DFT results

[r2SCAN on HSE06 geometries] AlN, Li(Al)-Mg(Al) associate, charge -1, spin 1, about Cs symmetry, nucleus: N with 3 Al at 1.82 to 1.85 Å and 1 Li at 1.92 Å, 3.23 Å from the atom with the most spin, mean of 2 alike (remark: in a test radical the isotropic part was over 25% off the all-electron value): ¹⁴N isotropic hyperfine coupling constant = 3.72 MHz, dipolar hyperfine coupling T of ¹⁴N (A∥ = A_iso + 2T) = 1.85 MHz